First-principles data

Crystal, Functional, Remark, Result
Ta (100) [Im-3m] deposited on AgScO2 (01-12) [R-3m], r2SCAN+rVV10, this method failed a lab check: work of separation, work of separation (WoS) 2.89 J/m2
P42/mbc SeO2(100) on C2/c Ta2O5(100), r2SCAN+rVV10, -, work of separation (WoS) 0.50 J/m2; shortest nearest-neighbor distance across the interface 2.22 Å; dipole-induced potential shift at the interface -0.74 eV
GdNbO4 (010) [C2/c] deposited on TiO2 (100) [P4_2/mnm], r2SCAN+rVV10, -, work of separation (WoS) 0.68 J/m2; shortest nearest-neighbor distance across the interface 1.92 Å; dipole-induced potential shift at the interface -0.53 eV
InN (11-20) [P6_3mc] deposited on MgO (100) [Fm-3m], r2SCAN+rVV10, -, work of separation (WoS) 0.91 J/m2; shortest nearest-neighbor distance across the interface 2.23 Å; dipole-induced potential shift at the interface 0.63 eV
R-3m Ba3As2O8(01-12) on P42/mnm ZnF2(100), r2SCAN+rVV10, -, work of separation (WoS) 1.08 J/m2; shortest nearest-neighbor distance across the interface 1.91 Å; dipole-induced potential shift at the interface -1.56 eV
ZnSnP2 (110) [I-42d] deposited on CdF2 (110) [Fm-3m], r2SCAN+rVV10, -, work of separation (WoS) 1.31 J/m2; shortest nearest-neighbor distance across the interface 2.06 Å; dipole-induced potential shift at the interface 0.92 eV
Mo2B (001) [I4/mcm] deposited on LaCu2 (10-11) [P6/mmm], r2SCAN+rVV10, -, work of separation (WoS) 3.17 J/m2; shortest nearest-neighbor distance across the interface 2.49 Å; contact potential difference Φ(film) − Φ(substrate) 1.76 eV
VRh3 (100) [Pm-3m] deposited on FeAs2 (101) [Pnnm], r2SCAN+rVV10, this method failed a lab check: work of separation, work of separation (WoS) 4.16 J/m2
Si (110) [Fd-3m] deposited on Si3Ge (112) [P-4m2] [diamond structure (110)], r2SCAN+rVV10, -, interfacial separation energy per unit area 3.55 J/m2; distance between the closest film and substrate atoms 2.35 Å; dipole-induced energy shift at the interface 0.06 eV
Ca2SiO4 (010) [Pnma] deposited on CaPtF6 (01-12) [R-3], r2SCAN+rVV10, -, work of separation (WoS) 1.27 J/m2; shortest nearest-neighbor distance across the interface 2.20 Å; dipole-induced potential shift at the interface -1.14 eV
Pa-3 PdAs2(110) on I-42d AgAlS2(101), r2SCAN+rVV10, this method failed a lab check: work of separation, work of separation (WoS) 0.92 J/m2
NbTe4 (100) [P4/mcc] deposited on ThNi2 (0001) [P6/mmm], r2SCAN+rVV10, -, work of separation (WoS) 2.01 J/m2; shortest nearest-neighbor distance across the interface 2.42 Å; contact potential difference Φ(film) − Φ(substrate) -0.10 eV